C-type O3Y2, Cu atom occupying an Y lattice site (Cu(Y)), charge 0, spin 1, on the Y site with 6 O at a mean 2.28 Å, about S6 symmetry, nucleus: Cu with 6 O at 2.13 Å, part of the defect and with the most spin
functional: DD-PBE0 on HSE06 geometries
remark: transition-metal guests' couplings missed their lab check; much of the isotropic part may be the PAW potential's error; the orbital term is left out, and may be large
isotropic ⁶³Cu hyperfine coupling a: -318 MHz